{"compound": "cubic terbium dihydride", "space_group": "Fm-3m", "method": "DFT (PBE)", "remark": "4f moments left out", "net magnetization [μ_B/atom]": 0.00}